Computed values

* PbSnO3/CaSnO3 heterostructure, pseudomorphic on NdScO3(001): a dielectric-dependent hybrid with spin–orbit coupling (remark: this method failed a lab check: barrier for electrons) electron barrier from the first layer into the second 0.309 eV
* Sr0.5Ca0.5SnO3/Ba0.5Pb0.5ZrO3 on Sr0.5Pb0.5Hf0.5Sn0.5O3(001): a dielectric-dependent hybrid with spin–orbit coupling (remark: this method failed a lab check: barrier for electrons) electron barrier from the first layer into the second 1.18 eV
* P4/mmm MnIr(112) on Fm-3m LiBr(100), fit 3: r2SCAN+rVV10 (remark: this method failed a lab check: work of separation) work of separation 0.736 J/m²
* TiN(001) on ZnF2(100) (rutile structure): r2SCAN+rVV10 with HSE06 band edges electron barrier 1.26 eV
* Nb2SiS in Pmm2, orthorhombic: r²SCAN energy of formation -0.8 eV per atom
* bilayer with MoSSe on top of PtTeS: HSE06 with r2SCAN's spin-orbit shift calculated lower sheet's gap 1.23 eV, calculated upper sheet's gap 1.94 eV
* CuInTiTe3 in P21/m: r²SCAN volume 27 Å³ per atom
* F-43m ZnS(110) on Fm-3m MgSe(100), fit 2: r2SCAN+rVV10 work of separation 0.272 J/m², shortest distance across 2.60 Å, interface dipole 0.846 eV
* orthorhombic LaScO3(100) on orthorhombic BaTiO3(010): r2SCAN+rVV10 with HSE06 band edges valence offset (film less substrate) -0.0671 eV, conduction offset (film less substrate) 2.26 eV
* fcc Pb(111)/cubic Cs2GeF6(111): r2SCAN+rVV10 (remark: this method failed a lab check: work of separation) work of separation 0.196 J/m²
* rhombohedral NaYS2(0001)/monoclinic Ta2O5(110): r2SCAN+rVV10 work of separation 1.22 J/m², shortest distance across 2.21 Å, interface dipole -2.11 eV
* P4/mbm KAlF4(001) on I4/mcm Ba3SiO5(001): r2SCAN+rVV10 with HSE06 band edges valence offset (film less substrate) -5.04 eV, conduction offset (film less substrate) -0.285 eV
* rhombohedral RbHoO2(10-11)/orthorhombic Bi2S3(100): r2SCAN+rVV10 work of separation 0.570 J/m², shortest distance across 2.11 Å, interface dipole -3.02 eV
* cubic Li2Se(110)/orthorhombic SiSe2(010): r2SCAN+rVV10 work of separation 0.192 J/m², shortest distance across 3.05 Å, interface dipole 0.271 eV
* fcc Al(100) on cubic BaSnO3(100), coincidence cell 2: r2SCAN+rVV10 with HSE06 band edges (remark: this method failed a lab check: a barrier's change between two metals on one substrate) electron barrier -0.580 eV, hole barrier 3.16 eV
* R-3m Bi(0001) on Pnma MoO3(100): r2SCAN+rVV10 shortest distance across 2.93 Å, interface dipole -2.59 eV
* Zr-Ta-Re compound Zr2Ta3Re in P63/mmc, hexagonal: r²SCAN energy of formation -0.2 eV per atom
* amorphous P0.7Zr0.3O2.35 on 4H-SiC: dielectric-dependent PBE0 (remark: a learned potential made the glass) calculated insulator gap 8.22 eV
* GaAs1−xSbx (x = 0.6875)/InxAl1−xAs (x = 0.5) heterostructure, pseudomorphic on In0.875Al0.125As(001): HSE06 with spin–orbit coupling electron barrier from the first layer into the second 0.00378 eV, hole barrier from the first layer into the second 0.668 eV, calculated first layer's gap 0.467 eV, calculated second layer's gap 1.14 eV
* cubic TaC(100)/C15 MgCu2(100): r2SCAN+rVV10 work of separation 2.24 J/m², shortest distance across 1.90 Å, contact potential -0.800 eV
* P63mc MgTe(10-10) on I4/mmm La2O2Te(101): r2SCAN+rVV10 with HSE06 band edges valence offset (film less substrate) -0.317 eV, conduction offset (film less substrate) 0.179 eV
* tetragonal TiSb2(112)/hexagonal AlN(0001)B, coincidence cell 4: r2SCAN+rVV10 shortest distance across 2.16 Å, interface dipole -0.479 eV
* tantalum cobalt boride (Ta3CoB5) in Amm2, orthorhombic: r²SCAN energy of formation -0.6 eV per atom
* F-43m ZnS(100) on P4/n SrBr2(001): r2SCAN+rVV10 with HSE06 band edges valence offset (film less substrate) 0.588 eV, conduction offset (film less substrate) -1.52 eV
* orthorhombic Sr2Ta2O7(010)/tetragonal CuAlS2(101): r2SCAN+rVV10 work of separation 0.739 J/m², shortest distance across 1.80 Å, interface dipole -1.27 eV
* Si1−xGex (x = 0.8125)/Si1−xSnx (x = 0.125) heterostructure, pseudomorphic on Si(001): HSE06 with spin–orbit coupling electron barrier from the first layer into the second -0.330 eV, hole barrier from the first layer into the second 0.359 eV, calculated first layer's gap 0.571 eV, calculated second layer's gap 0.600 eV
* InxGa1−xAs (x = 0.125)/In0.125Al0.625Ga0.25As heterostructure, pseudomorphic on In0.125Ga0.875As(001): HSE06 with spin–orbit coupling electron barrier from the first layer into the second 0.543 eV, hole barrier from the first layer into the second 0.340 eV, calculated first layer's gap 1.05 eV, calculated second layer's gap 1.93 eV
* Ho3Pt2Al4 in P-6: r²SCAN (remark: 4f levels left out) calculated band gap 0.0 eV
* trigonal La2O2Se(0001)/InSe(0001) [P63/mmc]: r2SCAN+rVV10 work of separation 0.408 J/m², shortest distance across 3.39 Å, interface dipole 0.156 eV
* cubic KCl(100) on antiperovskite Na3OCl(100): r2SCAN+rVV10 with HSE06 band edges valence offset (film less substrate) -2.49 eV, conduction offset (film less substrate) 0.446 eV
* Ca2N contact to monolayer HfSe2: r2SCAN+rVV10 with HSE06 band edges (remark: this method failed a lab check: a barrier's change between two contacts, against spectra) electron barrier 0.0672 eV, hole barrier 1.07 eV
* tungsten ruthenium carbide (W6RuC7) in P-6, hexagonal: r²SCAN density 14.81 g/cm³, energy above competing phases 77 meV/atom, cohesive energy 7.75 eV/atom, states at Fermi level 0.26 per eV per atom